First-principles data

| Crystal | Space group | System | Method | Remark | Surface energy σ [J m-2] |
|---|---|---|---|---|---|
| In$_{6}$Mg$_{5}$Sr | Cmmm | (010) surface, 14.2 Å film | HSE | doubtful: it includes the strain energy of another functional's geometry | 0.68 |